Computed values

r²SCAN predicts that a nearest-neighbor Y_Al–O_N pair in wurtzite AlN (net charge +1 e) has a Bader charge of one Al atom 3.4 Å from the defect center of 2.40 e, a ⟨q_Bader⟩ over 2 N atoms at 3.5 Å from the defect centre of -2.40 e, a ⟨q_Bader⟩ over 2 N atoms at 3.8 Å from the defect centre of -2.39 e and a Bader charge of one Al atom 4.7 Å from the defect center of 2.40 e.
r2SCAN on r2SCAN+rVV10 geometries gives an Al atom (in C2H6Al; bonded to 2 C, and to 2 O of the surface) of the adsorbed product of the step O-H* + AlMe3 → O-AlMe2* + CH4 on a-Al₂O₃ (7.2 OH/nm²) (adsorbed at a surface density of 0.90 × 10¹⁴ per cm²) (remark: one small patch, and a learned potential made the glass; the surface is metastable, as it has a lower form; the product may have lower forms) a ground-state q_Bader(Al) of 2.36 e, a QTAIM charge of Al in the presence of the core hole, including the hole's charge of 2.58 e and an extra electrons in the adsorbate's Bader volumes with the core hole relative to the ground state (overestimate of charge transfer) of 0.26.